- H-covered Si(001)-2×1, neutral S atom on Si's site, 2.36 nm² cell: r2SCAN+rVV10 (remark: includes a rearrangement of the surface) mean S–host bond length ⟨d⟩ at a site in the outermost atomic layer 2.32 Å, mean length of the S atom's bonds to the host (in the third atomic layer (under a dimer row)) 2.28 Å